We ran r2SCAN + spin-orbit coupling on conduction electrons in CuZn₃InS₅ [P1] and found that its thermoelectric power at 300 K and a carrier density of 1e+18 cm⁻³ is -280 uV/K, its thermoelectric power at 300 K and a carrier density of 1e+19 cm⁻³ is -112 uV/K and its thermoelectric power at 300 K and a carrier density of 1e+20 cm⁻³ is -31 uV/K.
When RbCoCl₃ [P6₃/mmc] (at 300 K) is calculated with r2SCAN+U+rVV10, the lattice thermal conductivity κL is 1.3 W/m-K, the κ_lat without phonon-isotope scattering is 1.3 W/m-K, the lattice contribution to the thermal conductivity with 100 nm grains is 1.2 W/m-K, the phononic thermal diffusivity is 0.82 mm²/s, the constant-volume heat capacity is 1.60 MJ/(m³ K) and the heat-capacity-weighted anharmonic linewidth (% of frequency) is 6.6.